Calculated properties

formula	symmetry	system	method	remark	result
bare Ge(100), with buckled dimers (p(2×2))	-	I atom (bonded to Ge of the surface) of reacted HI (split into I (on Ge) and H (on Ge)), coverage 0.78 per nm²	r2SCAN+rVV10	other products may be lower	r(I_ads–Ge_surf) 2.56 Å; vertical distance above the highest heavy atom of the adsorbate-free surface 1.9 Å
bare (110)-oriented tantalum surface	-	C atom (in C4H12NSi; bonded to 3 H and N; one of 2 alike) of reacted SiMe2(NMe2)2 (split into C4H12NSi (on Ta), C2H5N (on Ta) and H (on Ta)), coverage 0.81 per nm²	RPBE ΔSCF on r2SCAN+rVV10 geometries	its lab check passed, but had no case like this; other products may be lower	BE(C 1s) relative to the Fermi edge with single-line experimental calibration 285.61 eV
isolated Ru_ad on Co(0001) with a 1/4 ML I adlayer	-	-	RPBE	the added element's arrangement is assumed	closest Co separation at the energetically most favourable adsorption site 2.36 Å; Δz from the clean surface's topmost atom, at the most stable binding site -0.36 Å; QTAIM (Bader) charge at the minimum-energy site 0.04 e; abs(μ$_{spin}$) on the adatom (Hirshfeld, lowest site) 1.62 Bohr magnetons
4H-carborundum	P6$_{3}$mc	silicon on the carbon site adjacent to a substitutional magnesium impurity at the silicon site, on the quasi-cubic site of C and the quasi-cubic site of Si, net spin 0 μB at charge 0 and 1 μB at charge -1	r2SCAN	such barriers missed their lab check, and real ones can be far lower	ΔE$_{b}$ for electron capture, q = 0 (classical, from potential energy curves along the configuration coordinate) 0.96 eV; Marcus-theory energy barrier to electron capture, initial charge 0 1.07 eV; classical activation energy for hole capture at charge -1, from the CC diagram 0.79 eV; E$_{b}$ (Marcus), hole capture, q = -1 0.52 eV
bare (111)-oriented copper surface	-	Al atom (bonded to 3 H and N, and to 3 Cu of the surface) of intact adsorbed AlH3(NEtMe2), coverage 1.14 per nm²	r2SCAN ΔSCF on r2SCAN+rVV10 geometries	not checked against measurements; at best metastable, as a reacted form is lower	core-level Al 2p3/2 binding-energy shift (relative to Al bonded to 3 H and N in gaseous AlH3(NEtMe2), after adding the adsorbate-free surface's work function) -0.25 eV; initial-state part of the Al 2p3/2 shift (relative to Al bonded to 3 H and N in gaseous AlH3(NEtMe2), after adding the adsorbate-free surface's work function) 2.56 eV; final-state (screening) part of the Al 2p3/2 shift (relative to Al bonded to 3 H and N in gaseous AlH3(NEtMe2), after adding the adsorbate-free surface's work function) -2.81 eV
Ga–O scission by H$_{3}$PO$_{4}$(aq) in a cluster model of In, Ga, Zn or Sn oxide such as IGZO or ITO (Ga(OH)$_{2}$(H$_{2}$O)–OSn(OH)$_{3}$)	-	3 further explicit waters, etchant at 1 mol/L, a path on which the metal first binds the new group	ωB97M-V/SMD//B3LYP-D4	this method missed its lab check; includes the metal's uptake of water; the metal may hold too few waters; forms with a further bridge, which can be much lower, were left out	electronic energy of the reactant complex relative to the isolated reactants -179.1 kJ mol⁻¹; relative electronic energy of the product complex (separated reactants set to zero) -168.6 kJ mol⁻¹
a free-standing (101) film of 8 cation layers cut from polar orthorhombic (Pca21) ZrO2	-	polar axis c, with 1 × (3 O replaced by 2 N) on each face per 37 Å² cell, faces named by its polarization as cut	r2SCAN+rVV10	not checked against measurements; the film left that phase as it relaxed, and what it became depends on the search; the k-mesh can miss a band edge	EA (positive polar face) 1.47 eV; electron affinity of the negative polar surface 1.46 eV; computed E$_{gap}$ (counting any surface states) 3.82 eV
zinc-blende gallium(III) phosphide	-	substitutional niobium impurity at the gallium site, charge +1, spin 1/2, about D2d symmetry, nucleus: Ga with 4 P at 2.36 Å, 7.72 Å from the atom with the most spin, mean of 8 alike	r2SCAN on HSE06 geometries	-	Voronoi atomic spin population ρ 0.001 electrons
θ-aluminium oxide	-	aluminum vacancy defect adjacent to a substitutional magnesium impurity at the aluminum site, charge -1, spin 3/2, on the Al site with 4 O at a mean 1.77 Å and the Al site with 6 O at a mean 1.93 Å, about Cs symmetry, nucleus: Al with 6 O at 1.85 to 1.95 Å, part of the defect, 3.6 Å from the atom with the most spin	DD-PBE0 on HSE06 geometries	the ground state is unsure	e²qQ/h of ²⁷Al 3.40 MHz; Voronoi atomic spin population ρ -0.002 electrons
rutile SnO2	P42/mnm	Tc on Sn's site, charge +1, spin 1, about C2h symmetry, nucleus: O with 1 Tc at 1.99 Å and 2 Sn at 2.09 to 2.10 Å, 1.99 Å from the atom with the most spin, mean of 2 alike	HSE06	-	smallest-magnitude principal value of the ¹⁷O hyperfine tensor 0.00 MHz; ¹⁷O A-tensor eigenvalue of intermediate magnitude 5.41 MHz; largest-magnitude principal value of the ¹⁷O hyperfine tensor -10.7 MHz; core-polarisation term of the isotropic ¹⁷O HFCC 4.13 MHz
Si(111), with one OH on each top Si atom	-	one impact of a neutral 50 eV Ar atom, incident along the normal, on a line that passes 1.68 Å from O 1.7 Å above the top and 1.72 Å from Si at the top, slab at 0 K, at the moment of the greatest force on the projectile	r2SCAN+rVV10 on r2SCAN geometries	not checked against measurements; one trajectory, not a mean	potential energy relative to the slab at rest and the projectile at infinity 26.43 eV
WSe2	-	recoiling Se atom, 2H polytype, bonded to 3 W, 168-atom cell at 0 K, at r2SCAN+rVV10's lattice, kicked about 3° off [11-20], 47° from pointing at a bonded neighbour, on a line that passes 0.2 Å from the Se atom 3.3 Å ahead	r2SCAN molecular dynamics	-	maximum kinetic energy of any atom other than the PKA at a recoil energy of 6.91 eV 1.2 eV; maximum kinetic energy of any atom other than the PKA at a recoil energy of 9.95 eV 1.9 eV; maximum kinetic energy of any atom other than the PKA at a recoil energy of 14.3 eV 2.8 eV; maximum kinetic energy of any atom other than the PKA at a recoil energy of 17.2 eV 4.5 eV; maximum kinetic energy of any atom other than the PKA at a recoil energy of 20.6 eV 6.8 eV; maximum kinetic energy of any atom other than the PKA at a recoil energy of 24.8 eV 9.9 eV
the reaction Ru(C6H6)* → Ru(cyclo[CCHCHCHCHCH])* + H* on Al/Ru-terminated RuAl(110)	-	-	rev-vdW-DF2	-	breaking C-H bond distance at the TS 1.62 Å; magnitude of the imaginary frequency at the transition state in the rigid-slab approximation 762 1/cm; net QTAIM charge on the adsorbate in the transition state -1.05 e; zero-point energy correction to the forward activation energy -0.25 eV
RuO$_{2}$/o-Hf$_{0.5}$Zr$_{0.5}$O$_{2}$/RuO$_{2}$ stack in short circuit ((001)-oriented Pca2_1 film, O-terminated (100) electrodes)	-	6 cation planes thick, ordered alloy, rutile RuO2 strained to fit the film, abrupt single-domain model, polarization counted from cubic fluorite, polarity named as it started, at the interface that the polarization points toward	r2SCAN+rVV10	not checked against measurements; the film distorted out of its phase; the film reconstructed here	Zr(film)–Ru(electrode) contacts per unit interface area 7.6 per nm²; d$_{min}$(Zr_film–Ru_electrode) 2.99 Å; mean interfacial bond length between film Zr and electrode Ru 3.26 Å
cluster of 2 Ag atoms on Rh(111)	-	lowest form found, unreacted with the surface	r2SCAN+rVV10	this method missed its lab check; the slab's magnetism may be an artefact	average adatom–adatom binding energy per atom of the cluster, isolated-adatom reference (positive = attractive) 0.09 eV; dissociation energy for loss of one atom as an isolated adatom 0.18 eV; per-atom energy with the bulk metal as zero 0.22 eV; cohesive energy per atom of the adsorbed cluster, including its bonding to the surface, vs. free atoms (positive = bound) 2.95 eV
amorphous Ir$_{45}$Ta$_{55}$ with one added Ge atom	-	relaxed from the largest voids, mean over sites	PBEsol on r2SCAN geometries	not checked against measurements; a learned potential made the glass	insertion energy relative to bulk Ge -0.39 eV